Q: What does HSE give for a dangling bond on a Ge atom back-bonded to three Ge atoms, with H added, near the interface between Al$_{2}$O$_{3}$ and Ge(001) (0.3 Å into the Ge from interface 1, the upper (001) face of Ge against Al2O3) (remark: one site in one model; includes a wider rearrangement of the stack; a lower structure may be missing; not checked against measurements)?
A: The defect binding energy (positive if binding is favorable) relative to H_i placed 6.8 Å inside the Ge, with the Fermi energy at the VBM of Ge is 0.22 eV, the binding energy E$_{b}$ vs. H_i located 6.8 Å into the Ge (E$_{F}$ at mid-gap of Ge, positive = bound) is 0.88 eV and the binding energy relative to interstitial H at a depth of 6.8 Å in the Ge (positive if bound) with the Fermi level at the Ge conduction band minimum is 0.92 eV.